Simulation summary

the Mg-Ag-Zn compound Mg3Ag2Zn4 (C2/m, monoclinic) was studied in r2SCAN, where its nearest-neighbour Zn–Zn distance equals 2.49 Å, its minimum Ag–Zn interatomic distance equals 2.63 Å, its minimum Mg–Zn interatomic distance equals 2.75 Å and its minimum Mg–Ag interatomic distance equals 2.84 Å.

Within r2SCAN, ZrPd2Pt5 (Fmmm) is found to have a minimum Pd–Pt interatomic distance of 2.79 Å and a minimum Zr–Pt interatomic distance of 2.81 Å.

Ti2Nb3B6 (Cmmm) was studied in r2SCAN, where its nearest-neighbour B–B distance equals 1.81 Å, its minimum Ti–B interatomic distance equals 2.33 Å and its minimum Nb–B interatomic distance equals 2.39 Å.

C6H15NO4 (P-3, trigonal) was studied in r²SCAN+rVV10, where its minimum H–O interatomic distance equals 0.99 Å, its minimum C–H interatomic distance equals 1.09 Å and its minimum O–N interatomic distance equals 1.39 Å.